Calculated properties

| crystal | system | functional | remark | lower bound on the uptake rate on Ru(0001) relative to that on Al2O3 at 150 °C, as log10 | upper bound for the uptake rate on Ru(0001) relative to that on Al2O3, as log10, at 150 °C |
|---|---|---|---|---|---|
| bare ruthenium(0001) versus amorphous Al2O3, OH coverage 7.2 nm⁻² | initial uptake of bis(acetylacetonato)dicarbonylruthenium with no inhibitor, precursor at 10 Pa | transition-state theory on optB88-vdW//r2SCAN+rVV10 (no better than guessing on published processes) | r2SCAN+rVV10 missed its lab check on sticking probabilities; first steps on ideal surfaces, not a film's selectivity; one patch of a glass that a learned potential made; the limits are for a further step that takes 1 s or no time; the slab has a lower form; this approach missed its lab check on selectivity; uptake on Ru(0001) may be too high | 0.0 | 11.2 |